Simulation summary

At the DFT-r2SCAN level, orthorhombic PdSn shows a mass density of 9.60 g/cc, a decomposition energy (negative if stable) of -45 meV per atom, a cohesive energy of 4.19 eV per atom and an electronic DOS g(EF) of 0.25 per eV per atom. At the DFT-r2SCAN level, the (100) surface plane of Ti5RhSb2 [I4/mcm] shows a WF of 4.17 eV. At the DFT-r2SCAN level, Rb2KMg3H9 [P63/mmc] shows a mass of H2 liberated in step 1 per unit mass of starting material of 0.69 %. At the DFT-r2SCAN level, MgB2C2 [Cmce] shows a total magnetic moment per atom of 0.00 μB/atom. According to DFT-r2SCAN, Sr2NdSmMn4O12 [Cm] has a mass density of 6.52 g/cc, a decomposition energy (negative if stable) of 9 meV per atom and an electronic DOS g(EF) of 0.13 per eV per atom. According to DFT-r2SCAN, the (100) surface plane of ThPd3 [Pm-3m] has a surface energy of 1.26 J m-2. At the G0W0@HSE06 with spin-orbit coupling level, HgBeTe2 [I-42d] shows an E_inv (G0W0, negative for inverted bands) of 1.92 eV and a G0W0 class margin of 1.92 eV. At the DFT-r2SCAN level, the (11-1) surface plane of Li4ZrNbTe2O12 [P1] (remark: perhaps lowered by a distortion) shows a surface energy of 0.72 J m-2.